DFT results

With PBEsol, we obtain for a slab model of the (110) surface of intermetallic Ir₅CoAl₄ (slab thickness of about 8 Å) a net magnetic moment μ of 0.3 μ_B/atom.
Calculations on tetragonal AsMnO₈Y₂ in I4̄m2 with r2SCAN+rVV10 yield a net magnetic moment μ of 0.2 μ_B/atom.
Calculations on the (010) surface plane of monoclinic intermetallic Co₂Ag₃Al₃ in Cm (film thickness 7.2 Å) with r2SCAN yield a net magnetic moment μ of 0.4 μ_B/atom.
With PBEsol, we obtain for the (100) surface plane of tetragonal intermetallic Pt₃Ni in I4/mmm (film thickness 7.7 Å) a net magnetic moment μ of 0.3 μ_B/atom.
Calculations on the (100) surface plane of monoclinic intermetallic Fe₄ZnGa in C2/m (film thickness 3.5 Å) with HSE06 yield a net magnetic moment μ of 2.2 μ_B/atom.
With r2SCAN, we obtain for the (100) surface plane of tetragonal intermetallic VGa₃ in I4/mmm (film thickness 5.5 Å) (remark: doubtful: the cell may not be fully relaxed) a net magnetic moment μ of 0.4 μ_B/atom.
With PBEsol+SOC, we obtain for the (0001) surface plane of trigonal EuCd₂Sb₂ (europium cadmium antimonide) in P3̄m1 (film thickness 7.4 Å) a net magnetic moment μ of 1.4 μ_B/atom.
With r2SCAN, we obtain for the (110) surface plane of cubic intermetallic ErTl in Pm3̄m (film thickness 10.6 Å) (remark: doubtful: the cells may be in different spin or electronic states, so their differences needn't come from the stated change) a net magnetic moment μ of 1.4 μ_B/atom.
With r2SCAN, we obtain for a 2D sheet of monoclinic CrS₅SeTa₂ in Cm (1-layer) a net magnetic moment μ of 0.2 μ_B/atom.
Calculations on orthorhombic intermetallic VFe₂Pd₆ in Fmmm with PBEsol (remark: doubtful) yield a net magnetic moment μ of 0.6 μ_B/atom.
With PBEsol, we obtain for the (101) surface plane of tetragonal Cr₃B₂ (chromium boride) in P4/mbm (film thickness 6.3 Å) (remark: doubtful) a net magnetic moment μ of 0.1 μ_B/atom.
With HSE06, we obtain for V2HfMoO8 in Cmm2 a net magnetic moment μ of 0.2 μ_B/atom.